pristine (101) facet of anatase TiO2, surface O atom (bonded to H and 2 Ti; donating an H bond to Br; level with the adsorbate-free surface's top heavy atom) beside reacted HBr (split into Br (on Ti) and H (on O)), at a coverage of 0.86/nm² / r2SCAN+rVV10 (remark: other products may be lower) / bonded O–H distance 0.98 angstrom / shortest O–Ti bond length 1.96 angstrom / longest O-Ti bond distance 2.05 angstrom / donated H-bond length (H···Br) 2.47 angstrom
the aqueous cleavage of the Si-O bond of SiF3-OSiH3 (a cluster model of SiO2) by water (helped by H3PO4), 3 further explicit waters, etchant at 1 mol/L, associative path / ωB97M-V/SMD//B3LYP-D4 (remark: this method missed its lab check) / Gibbs free energy of the reactant complex relative to the separated reactants at 25 °C 18.3 kJ mol⁻¹ / G(TS1) − G(separated reactants) for Si–O formation at 25 °C 40.1 kJ mol⁻¹ / G_rel of the 1st intermediate (adduct, T = 25 °C, referenced to separated reactants) 18.3 kJ mol⁻¹ / free energy of intermediate 2 (an adduct) with respect to the isolated reactants at 25 °C 25.8 kJ mol⁻¹ / Gibbs energy of the third reaction intermediate (adduct) minus the summed Gibbs energies of the individual reactants at 25 °C 29.3 kJ mol⁻¹ / relative Gibbs energy of TS4 (Si-O bond breaking, 25 °C, separated reactants set to zero) 46.7 kJ mol⁻¹
AlN(0001), with NH2 on three in four of the top Al atoms and NH3 on the rest, reaction Ru(cymene)(chd) → Ru(cymene)* + chd (Ru(cymene)(chd) = (1,3-cyclohexadiene)(p-cymene)ruthenium), 1.00 nm² cell / optB88-vdW//r2SCAN+rVV10 (remark: r2SCAN+rVV10 missed its lab check on barriers; a lower path may exist; from a constrained structure, not a true saddle; the polar slab has an unscreened field) / transition-state energy relative to the separated reactants 1.65 eV
an adlayer of atomic Nb on Si-terminated NbSi2(10-12), 1.53 nm² cell / optB88-vdW//rev-vdW-DF2 (remark: not checked against measurements; the surface itself rearranges; lies above a mixture of thinner and denser layers in rev-vdW-DF2; may be far too high, as forms that rebuild the surface were set aside) / mean formation energy per adsorbate at 3.9 per nm², against Nb(s) 0.25 eV / mean formation energy per adsorbate at 9.1 per nm², against Nb(s) 0.30 eV / mean formation energy per adsorbate at 10.4 per nm², against Nb(s) 0.33 eV / mean formation energy per adsorbate at 14.3 per nm², against Nb(s) 0.30 eV